DFT results

r²SCAN on HSE06 geometries predicts that S on a lattice site adjacent to an interstitial O atom in germanium (Ge) (at the measured lattice, charge +1, spin 1/2, about C1 symmetry, nucleus: Ge with 4 Ge at 2.44 to 2.45 Å, 3.92 Å from the atom with the most spin) (remark: the isotropic part lacks core polarization) has an isotropic ⁷³Ge hyperfine coupling a of -24.5 MHz and an axial ⁷³Ge hyperfine coupling b (A∥ = a + 2b) of -1.53 MHz.